Simulation summary

With r²SCAN, we obtain for cubic BaTiO3 (starting symmetry: Pmmm) (remark: doubtful: it includes the strain energy of another functional's geometry) a total energy with respect to the P4mm structure of 6.17 meV per atom.